Computed values

[PBEsol ΔSCF on r2SCAN+rVV10 geometries] bare TiN(100), surface Ti atom (bonded to 5 N, and to F of the adsorbate; 0.1 Å above the adsorbate-free surface's top heavy atom; one of 2 alike) beside reacted XeF2 (split into Xe (on Ti) and 2 × F (on Ti)), coverage 0.86 per nm² (remark: its lab check passed, but had no case like this; other products may be lower): Ti 2p3/2 chemical shift referenced to the substrate's own Ti 2p3/2 line = 0.80 eV
[r2SCAN ΔSCF on r2SCAN+rVV10 geometries] bare, unpassivated (001) surface of the C54 polymorph of TiSi2, surface Ti atom (bonded to 7 Si, and to Cl and 2 Si of the adsorbate; 0.1 Å above the adsorbate-free surface's top heavy atom) beside reacted Si2Cl6 (split into Cl2Si2 (on Si and Ti), 3 × Cl (on Ti) and Cl (on Si and Ti)), θ = 0.64 nm⁻² (remark: its lab check passed, but had no case like this; the thin slab distorts; the surface is metastable, as it has a lower form; other products may be lower): Ti 2p3/2 chemical shift referenced to the substrate's own Ti 2p3/2 line = 0.66 eV, initial-state part of BE(Ti 2p3/2) − BE(substrate Ti 2p3/2) = 1.03 eV, ΔBE_final(Ti 2p3/2) vs. substrate peak = -0.37 eV